First-principles data

Formula  Symmetry  Method  Bandwidth of hyperbolic dispersion [eV]  Interband ε2 averaged over 800–2500 nm
In6PdSr2  P-3m1  DFT (r2SCAN)  0.00  51